{"compound": "La4Ir3RhAu2", "space_group": "Cm", "method": "DFT-PBEsol", "polycrystalline longitudinal elastic wave velocity v_l [km/s]": 3.261, "polycrystalline transverse sound velocity [km/s]": 1.380, "elastic-constant Debye temperature T_D [K]": 164.2}
{"compound": "FeCo2Pt", "space_group": "#99", "system": "(1 1 0) facet, slab thickness = 3.7 Å", "method": "PET-OMat-S (machine-learned potential)", "specific surface energy [J/m²]": 2.22}